Q: What does r2SCAN+rVV10 give for Fm-3m LiCl(100) on Fm-3m PbSe(110)?
A: The work per unit area to separate the interface into two free surfaces is 0.277 J m-2, the shortest distance across the interface is 2.85 Å and the interface dipole barrier is 0.166 eV.

Q: What does r2SCAN+rVV10 give for Fd-3m NdMg2(110) on F-43m ZnS(110) (remark: this method failed a lab check: work of separation)?
A: The work per unit area to separate the interface into two free surfaces is 1.57 J m-2.

Q: What does r2SCAN+rVV10 give for Pm-3m TaIr3(100) on I-42d CuAlTe2(001) (remark: this method failed a lab check: work of separation)?
A: The work per unit area to separate the interface into two free surfaces is 2.86 J m-2.

Q: What does r2SCAN+rVV10 give for an orthorhombic CaSc2O4(001)/cubic ZrO2(111) stack?
A: The work per unit area to separate the interface into two free surfaces is 1.48 J m-2, the shortest distance across the interface is 2.09 Å and the interface dipole barrier is -0.628 eV.